DFT results

Compound	Method	Remark	Work of separation [J/m²]
VN (100) on Nb2O5 (100)	r2SCAN+rVV10	this method failed a lab check: work of separation	1.56